According to HISS, Ti4InC2O in P-6m2, no. 187 has a density of states within about 0.2 eV of the Fermi level of 0.260 states/eV per atom, a shear modulus (Hill average) of 139.6 GPa, a Young's modulus (Hill average) of 336.6 GPa, an elastic constant C11 of 408.2 GPa, an elastic constant C12 of 85.58 GPa and an elastic constant C13 of 85.85 GPa.
At the DFT-r2SCAN level, BaPbSn2O6 in Pmm2, no. 25 (-1.5% biaxial strain in the (010) plane) shows a lattice constant a of 4.059 Å, a lattice constant b of 8.309 Å, a lattice constant c of 4.057 Å, a density of 8.227 g/cm³, a mean distance to the nearest neighbour of 2.170 Å and a shortest distance from Pb to its first shell of neighbours of 2.565 Å.
According to DFT-PBEsol, Ca8Te3SeH8 in C2/m, no. 12 has a computed band gap of 1.3 eV.
At the PET-MAD-S 1.6 (machine-learned potential) level, CdAt2 in I-42d, no. 122 (remark: doubtful: it relaxed to a cell whose proportions differ from the given one's by over 8%) shows a lowest optical phonon at the zone centre (negative if imaginary) of 25.71 cm⁻¹.
According to DFT-r2SCAN, Ta5Nb4 in Fmmm, no. 69 has a longest distance from Ta to its first shell of neighbours of 2.883 Å.
At the DFT (LDA) level, Cr2Ir2Co2GaSi in P-4m2, no. 115 shows a density of states within about 0.2 eV of the Fermi level of 0.653 states/eV per atom, a spin polarisation near the Fermi level of 79.99 %, a shear modulus (Hill average) of 69.61 GPa, a Young's modulus (Hill average) of 192.0 GPa, an elastic constant C11 of 406.8 GPa and an elastic constant C12 of 139.4 GPa.
At the DFT-PBEsol level, RbIrSbO6 in P312, no. 149 (+5.4% shear strain between [11-20] and [0001]) shows a computed band gap of 0.0 eV.
According to rVV10, CO2 in P4_2/mnm, no. 136 has a bulk modulus of 10 GPa. Experimentally, CO2 (I, Pa-3) has a bulk modulus of 6 GPa (high-pressure phase, zero-pressure value).
At the r²SCAN+D3(BJ) level, LuHBrI in P-3m1, no. 164 (P-3m1 order with 15% unlike pairs) shows a volume of 23 Å³ per atom.
According to BLYP, WCo3Si4 in R3, no. 146 has a density of states within about 0.2 eV of the Fermi level of 0.756 states/eV per atom.
At the PET-OMat-S (machine-learned potential) level, LaPtPdIn2 in P4/nmm, no. 129 shows a volume of 23 Å³ per atom.
According to optB88-vdW, YCu in Cmcm has a volume of 22 Å³ per atom.
According to MS0, AuGaTe2 in I-42d has a volume of 29 Å³ per atom.
At the DFT (LDA) level, VCrPt6 in P4/mmm, no. 123 shows a magnetic moment of 0.5 μB per atom.
At the DFT-HSE06 level, AuInSTe in R3m shows a bulk modulus of 23 GPa.
According to DFT-r2SCAN, Fe3CoNi12 in P4/mmm, no. 123 has a magnetic moment of 1.3 μB per atom.
According to DFT (LDA), Cd3Zn2Se5 in I-4m2 has a volume of 25 Å³ per atom.
At the rev-vdW-DF2 level, VSnSe3Te in Pm, no. 6 shows a magnetic moment of 0.1 μB per atom.
At the TASK level, Ga2Se2S in R3m, no. 160 (remark: doubtful: the cells may differ in a second way, such as a distortion that only some of them made, so their differences needn't come from the stated change) shows an electron effective mass of 0.36 electron masses.
At the WC level, CoSn in C2/m shows a density of states within about 0.2 eV of the Fermi level of 0.768 states/eV per atom.
According to DFT-HSE06, ErNiO2 in R-3m, no. 166 (remark: not the ground state; doubtful: the run may have ended in a false, metastable or unconverged electronic or spin state) has a computed band gap of 0.0 eV.
According to LDA (VWN), FeIr3 in P6_3/mmc, no. 194 (remark: not the ground state) has a density of states within about 0.2 eV of the Fermi level of 1.398 states/eV per atom, a spin polarisation near the Fermi level of 33.53 % and a largest spin moment on one atom of 2.041 μB.
According to DFT-HSE06, hexagonal C40 TiSi2 (+2% biaxial strain in the (10-10) plane) has a density of states within about 0.2 eV of the Fermi level of 0.316 states/eV per atom, an energy relative to the unstrained cell of 13.78 meV/atom and a mean in-plane stress, positive in tension of 7.749 GPa.
At the DFT (LDA) level, BaCrO4 in I4_1/a, no. 88 (at 10 GPa) shows a hole mass (harmonic mean over directions) of 1.976 m_e.
According to r²SCAN+rVV10, MoVTe4 in P-3m1, no. 164 (-2% biaxial strain in the (0001) plane) has a volume of 25 Å³ per atom.
According to revTPSS, Co2Ni3 in I4/mmm, no. 139 has a magnetic moment of 1.1 μB per atom.
At the DFT-PBEsol level, PbCdSn2S4 in I4/mmm, no. 139 shows a computed band gap of 0.0 eV.
According to DFT-PBEsol, Ca2Ni6SnC in R-3m, no. 166 (+2.4% biaxial strain in the (0001) plane) has an energy relative to the unstrained cell of 8.332 meV/atom and a mean in-plane stress, positive in tension of 3.507 GPa.
At the DFT-PBEsol level, Ti2Ag in Cmmm shows a density of states within about 0.4 eV of the Fermi level of 1.517 states/eV per atom, a spin polarisation near the Fermi level of 4.16 %, a largest spin moment on one atom of 0.417 μB and an energy relative to the I4/mmm order of 156.6 meV/atom.
At the DFT-r2SCAN level, ordered Hf0.4Zr0.4Ti0.2O2 in R3m, no. 160 shows a formation energy of -3.6 eV per atom.
According to DFT-r2SCAN, BaCaZn2 in R3m has a formation energy of -0.2 eV per atom.
At the r²SCAN+D3(BJ) level, PdCu2Cd2 in R-3m shows a density of states within about 0.2 eV of the Fermi level of 0.287 states/eV per atom.